{"formula": "F-decorated V_O near the interface between the (001) face of monoclinic HfO2 and amorphous SiO2", "case": "0.6 Å from interface 1 on the amorphous SiO2 side", "xc": "TASK", "remark": "one site in one model; includes a wider rearrangement of the stack; its depth differs with its charge; the same calculation in HSE06 missed its lab check", "transition level above valence band of monoclinic HfO2 (+1/-1) [eV]": 4.41}